Calculated properties

| crystal | space group | functional | result |
|---|---|---|---|
| monoclinic In2Ga4Te3Se3 | Cm, monoclinic | MACE-MPA-0+D3(BJ) (machine-learned potential) | modulus of rigidity (Hill average) 14.34 GPa; Young's modulus E in the Hill approximation 36.48 GPa; polycrystalline Poisson's ratio ν (Hill average) 0.272 |
| CuSnBi | F-43m | MACE-MPA-0 (machine-learned potential) | modulus of rigidity (Hill average) 7.05 GPa; Young's modulus E in the Hill approximation 20.26 GPa; elastic stiffness coefficient c11 84.86 GPa; elastic stiffness coefficient c12 37.77 GPa; elastic stiffness coefficient c44 2.16 GPa; polycrystalline Poisson's ratio ν (Hill average) 0.437 |